Q: What does RPA@r2SCAN give for BiO2 [P42/mnm] (started as Imma)?
A: The total energy with respect to the rutile-type structure is -0.51 meV per atom.

Q: What does MACE-MPA-0 (machine-learned potential) give for PbO2 [I41/amd]?
A: The total energy with respect to the rutile-type structure is 56.31 meV per atom.

Task: estimate the DFT-HSE06 result for TaO2 [Fm-3m] (remark: doubtful: it includes the strain energy of another functional's geometry).
Answer: total energy with respect to the rutile-type structure 352.7 meV per atom